Formula & Symmetry & Theory & Voigt–Reuss–Hill shear modulus [GPa] & Hill-averaged Young's modulus [GPa] & C11 [GPa] & C12 [GPa] & C13 [GPa] & C33 [GPa] \\
\hline
KMg$_2$RbSb$_2$ & P4mm & DFT-PBEsol & 14.23 & 35.39 & 54.00 & 7.83 & 13.59 & 32.26 \\